DFT results

HSE06 predicts that C12H18ClNO2 [#4] has a calculated band gap of 5.18 eV. GW (G0W0 from r2SCAN) gives BaCa2O3 [#164] a calculated band gap of 4.57 eV. HSE06 gives MgVSiO5 [Cc] a calculated band gap of 2.93 eV. r2SCAN gives Mn2Sb3 [#167] a calculated band gap of 0.00 eV. r2SCAN+rVV10 gives La8As5S3 [R-3m] a calculated band gap of 0.00 eV. HSE06 predicts that Ba4AsTe2Cl [#10] has a calculated band gap of 1.24 eV. r2SCAN gives Cr6GaAs [#148] a calculated band gap of 0.00 eV. HSE06 predicts that Ca2AgNi2V3O12 [I41/acd] has a calculated band gap of 3.56 eV. HSE06 predicts that CsAgMoBr6 [#5] has a calculated band gap of 0.82 eV. HSE06 predicts that Fr2TlLaCl6 [Fm-3m] has a calculated band gap of 4.65 eV. r2SCAN gives MoRuRhPt [#47] a calculated band gap of 0.00 eV. HSE06 gives niobia [#19] a calculated band gap of 4.58 eV. Experiment gives Nb2O5 (phase not stated) a band gap of 3.4 eV (approximate).